{"compound": "CdSe:Cl (wurtzite, P6₃mc) with Cl replacing 2.78% of the Se atoms (4.9×10²⁰ cm⁻³)", "system": "periodic array of neutral dopants, at the undoped r2SCAN+rVV10 lattice, no spin-orbit coupling", "method": "HSE06 on r2SCAN geometries", "remark": "this method missed its lab check", "c-axis optical effective mass of the undoped host at the same electron density in the rigid-band approximation [m_e]": 0.294, "optical effective mass perpendicular to the c axis (undoped host, rigid bands, same electron concentration) [m_e]": 0.326}
{"compound": "single H-for-Ni substitution 1.4 Å under the terminating Al plane of NiAl(100)", "system": "H sits at the side of the vacancy, whose formation is included", "method": "rev-vdW-DF2", "remark": "this method missed its lab check on pure metals; the clean slab may be magnetic; metastable, as the impurity lies lower away from the site", "E_f(H_Ni) with μ_H = ½ E(H2, g) and μ_Ni from ferromagnetic bulk Ni [eV]": 1.29}
{"compound": "GeO2 on Ge(001)", "system": "O dangling bond (backed by one Ge) (charge -1; 5.1 Å into the amorphous GeO2 from the interface; nearest its centre are O at 0.0 Å, Ge at 1.7 Å and O at 2.9 Å) in a stack", "method": "PBEsol on HSE06 geometries", "remark": "atoms' shifts narrowly missed their lab check; one small model of the interface", "change in initial-state O 1s binding energy caused by the defect at one atom 0.0 Å from its centre [eV]": -2.99, "change in initial-state Ge 2p binding energy caused by the defect at one atom 1.7 Å from its centre [eV]": -1.75, "mean initial-state O 1s core-electron binding energy shift (ΔCEBE) induced by the defect on 3 atoms lying 2.9 Å from its centre, the lower in value of 2 classes at that radius [eV]": -1.04, "defect-induced initial-state O 1s binding-energy shift for one atom 2.9 Å from the defect center (higher-valued of 2 site types at that distance) [eV]": -0.49, "change in initial-state O 1s binding energy caused by the defect at one atom 3.0 Å from its centre [eV]": -0.51, "change in initial-state Ge 2p binding energy caused by the defect at one atom 3.4 Å from its centre [eV]": -0.43}
{"compound": "bare W(110)", "system": "reaction Et* + H* → C2H6 (ligand's removal by adsorbed hydrogen; following C2H6 → Et* + H*), 1.13 nm² cell", "method": "RPBE//r2SCAN+rVV10", "remark": "not checked against measurements", "reaction barrier [eV]": 1.19, "barrier for the back reaction of the adsorbed products [eV]": 0.86}
{"compound": "amorphous In-Zn oxide (In:Zn = 1:1)", "system": "Zn atom (bonded to 3 O; 3.58 Å from the defect) at an O vacancy holding one H (charge +1; as H on metal; the missing O was bonded to 1 In and 2 Zn; nearest metals Zn at 1.8 Å, In at 2.1 Å, Zn at 2.4 Å, Zn at 3.4 Å and Zn at 3.5 Å)", "method": "LAK on r2SCAN geometries", "remark": "such values missed their lab check; a learned potential made the glass; the structure isn't a minimum in HSE06", "zinc-67 quadrupolar coupling C_Q [MHz]": 51.5}
{"compound": "a-SiO2 with 4.1 OH/nm²", "system": "reaction O-H* + O-GeI3* → (O)2GeI2* + HI (later ligand exchange; following O-H* + GeI4 → O-GeI3* + HI; the grafted Ge is bonded to one O of the surface), 1.45 nm² cell", "method": "RPBE//r2SCAN+rVV10", "remark": "not checked against measurements; one patch of a glass that a learned potential made", "reaction energy to the separated products [eV]": 0.80, "energy change of reaction up to the adsorbed products [eV]": 1.03, "energy required to desorb the gaseous product [eV]": -0.23}
{"compound": "bare rutile SnO2(110)", "system": "ordered monolayer of the phosphonic acid C12H11O3P (R-PO(OH)2 → RPO3H* + H*, R = biphenyl-4-yl, H* on a surface anion), 2.33 molecules per nm², 1 per cell", "method": "rev-vdW-DF2", "remark": "this kind of calculation missed its lab check; sensitive to the slab's thickness; such tilts were far too large; protons moved, so the layer isn't quite the equation's product", "polar angle of the tail axis measured from the substrate normal [°]": 57}
{"compound": "reaction Al(CH3CH(CH2)CH3)3F* + ZrF3* → Al(CH3CH(CH2)CH3)2F* + Zr(CH3CH(CH2)CH3)F3* on Al-terminated D023-ZrAl3(110)", "method": "RPBE//rev-vdW-DF2", "remark": "this method puts whole depositions too far uphill", "reaction energy at infinite separation of the adsorbed species [eV]": -0.41}
{"compound": "bare Rh(111) surface", "system": "band of the antisymmetric C-H stretch of CH3 bonded to two Rh (one mode per cell) at the reacting site before the step Me* + H* → CH4 (earlier: CH4 dissociates at a bond to H), 1.0 nm² cell", "method": "rev-vdW-DF2", "remark": "such values missed their lab check in r2SCAN+rVV10", "harmonic frequency [cm-1]": 2997}
{"compound": "(CH3)3CNH2 on Ir(111) with 7.8 preadsorbed CO per nm²", "system": "1.03 nm² cell", "method": "rev-vdW-DF2", "remark": "the layer rearranges into a higher form than its reference, and a lower one may exist", "net adsorbate charge (Bader partitioning of the electron density) [e]": 0.29, "ΔΦ (after minus before adsorption) [eV]": -0.97, "ω_max of the adsorbate (harmonic) [cm-1]": 3337}
{"compound": "carbon in place of silicon close to where SiO2 meets the polar surfaces of the 4H polytype of SiC", "system": "1.4 Å into the 4H-SiC from interface 2, the C face, (000-1), of 4H-SiC against SiO2", "method": "HISS", "remark": "one site in one model; one charge is only metastable; includes a wider rearrangement of the stack; the same calculation in HSE06 missed its lab check", "trap energy ET − EV for the 0/-2 transition, with EV of 4H-SiC [eV]": 3.93, "trap energy ET − EV for the -1/-2 transition, with EV of 4H-SiC [eV]": 3.91}
{"compound": "Al2SiO5 on GaN(0001)", "system": "N atom (bonded to 4 Ga at 1.90 to 2.00 Å; 2.3 Å from the defect's centre; 6.2 Å into the GaN from the interface at the N face (000-1) of GaN) at interstitial H (charge -1; 4.9 Å into the GaN from the interface at the N face (000-1) of GaN) in a stack", "method": "HSE06", "remark": "one small model of the interface", "IAO atomic charge of nitrogen in the electronic ground state [e]": -0.85}
{"compound": "cyclic adsorbate cyclo[C(CH2O)CHCHCHCH] on a Pt(111) slab", "method": "rev-vdW-DF2", "net adsorbate charge (Bader partitioning of the electron density) [e]": -0.21, "change in work function due to adsorption of one adsorbate per 1.29 nm² [eV]": -0.99, "ω_max of the adsorbate (harmonic) [cm-1]": 3105}
{"compound": "Ge(100)-(2×1) with one OH and one H on each dimer, all OH on the same side of the dimer row, after replacing 1.6 OH per nm² by Cl", "system": "removal of one surface atom as GeCl(g), 1.28 nm² cell", "method": "rev-vdW-DF2//r2SCAN+rVV10", "remark": "not checked against measurements; an upper bound", "lowest removal energy found among the sites, with any ligands supplied by the surface [eV]": 4.01}
{"compound": "SiH4* + F* → SiH3* + HF* on Si-terminated NbSi2(10-12) with a F precoverage of 16.3 per nm²", "system": "1.53 nm² cell", "method": "rev-vdW-DF2", "remark": "this method missed its lab check on clean surfaces' barriers; the surface itself rearranges; it may split as it lands; the layer rearranges into a higher form than its reference, and a lower one may exist; the layer has a lower arrangement that the search missed; may include a further rebuilding of the surface; only an estimate, as no saddle converged", "activation energy Ea (reference: reactants adsorbed separately) [eV]": 2.79}
{"compound": "Zn_2 cluster on the bare buckled-dimer Si(100) surface in its p(2×2) cell", "system": "lowest form found, unreacted with the surface", "method": "r2SCAN+rVV10", "remark": "this method missed its lab check", "energy gain per atom on clustering of isolated adatoms (positive if clustering is favourable) [eV]": 0.20, "adatom detachment energy (one atom, final state an isolated adatom) [eV]": 0.39, "E/atom above the bulk metal [eV]": -0.02, "average energy per atom needed to remove all atoms of the cluster from the surface to vacuum as free atoms [eV]": 1.70}
{"compound": "AlN(0001), with OH on three in four of the top Al atoms and H2O on the rest", "system": "O atom (bonded to Mo; accepting 2 H bonds from O; one of 2 alike) of intact adsorbed MoO2Cl2, coverage 1.00 per nm²", "method": "HSE06 ΔSCF on r2SCAN+rVV10 geometries", "remark": "not checked against measurements; the slab has an unscreened polarization field; the surface is metastable, as it has a lower form; less sure, as electrons probably drifted into a level that the hole pulls down", "ΔBE(O 1s) vs. O bonded to Mo in MoO2Cl2(g) [eV]": -2.04}
{"compound": "purple plague", "space_group": "Fm-3m, no. 225", "system": "vacancy-mediated migration of Ag, on Al's site, paired with a vacancy of Al", "method": "optB86b-vdW on r2SCAN geometries", "remark": "not checked against measurements; activation energies built on it missed their lab check", "migration barrier in all three dimensions [eV]": 0.91, "highest saddle-point energy for solute jumps, relative to the most stable solute–vacancy pair [eV]": 0.75}
{"compound": "gas-phase dissociation MnCp(CO)(N2)⁻ → Mn(CO)(N2) + Cp⁻", "method": "ωB97M-V//ωB97X-D3(BJ)", "remark": "not checked against measurements; spin-contaminated", "D(0 K) [eV]": 2.58}
{"compound": "the aqueous equilibrium [In(C2HO4)(H2O)5]²⁺ ⇌ [In(C2O4)(H2O)4]⁺ + H2O + H⁺", "system": "ligand, in any protonation state: oxalate", "method": "r2SCAN-D4/SMD//B3LYP-D4 with 12 explicit outer waters", "remark": "the same calculation in ωB97M-V/SMD missed its lab check; the method's mean absolute error on like measurements is 2.6 log units", "pKa (25 °C)": -5.7}
{"compound": "4H-silicon carbide", "system": "(P_C + Sc_Si) complex, 4H polytype, charge 0, on the C site with 4 Si at 1.89 Å and the Si site with 4 C at 1.88 to 1.89 Å, atom: C with 3 Si at 1.82 to 1.84 Å and 1 Sc at 2.08 Å, 2.1 Å from the defect", "method": "PBEsol ΔSCF on r2SCAN geometries", "remark": "such values missed their lab check", "C 1s XPS chemical shift vs. the equivalent site in the defect-free crystal [eV]": -1.03, "C 1s core-level shift with respect to the site-averaged pristine bulk value [eV]": -1.05}
{"compound": "niobium", "space_group": "Im-3m, no. 229", "system": "suspended (111)-oriented film, 1.82 nm in thickness,, 19 atomic layers", "method": "r2SCAN", "remark": "magnetic here, unlike the bulk, perhaps spuriously", "optimized spacing between layers 1 and 2, counted from the top surface [Å]": 0.709, "optimized spacing between layers 2 and 3, counted from the top surface [Å]": 0.819, "optimized spacing between layers 3 and 4, counted from the top surface [Å]": 1.074}
{"compound": "vacancy-compensated Sr-doped Pca2₁ Hf0.5Zr0.5O2, Sr on 3.12% of cation sites and vacancies on 1.56% of O sites", "system": "(001) film at 0% biaxial strain, one quasi-random Zr16Hf15SrO63 cell, uniform polarization reversal with oxygen crossing the cation planes, through Pbcm", "method": "r2SCAN+rVV10", "remark": "not checked against measurements", "ΔEsw (switching barrier) [meV per formula unit]": 148.0, "energy of the switched state relative to the initial state, with the dopant sites unchanged [meV per formula unit]": 0.8, "half of the polarisation reversal 2P_s along the c-axis [μC/cm²]": 65.1}
{"compound": "amorphous In-Ga mixed oxide with a molar In-to-Ga ratio of 1:1", "system": "In atom (bonded to 5 O; 3.61 Å from the defect) at an O vacancy (charge 0; the missing O was bonded to 3 Ga; nearest metals Ga at 1.5 Å, Ga at 1.6 Å, Ga at 2.4 Å, In at 3.4 Å and Ga at 3.4 Å)", "method": "r2SCAN", "remark": "such values missed their lab check, which had only other elements; a learned potential made the glass", "C_Q (e²qQ/h) of ¹¹⁵In [MHz]": -297, "asymmetry ηQ of the quadrupole coupling tensor": 0.75}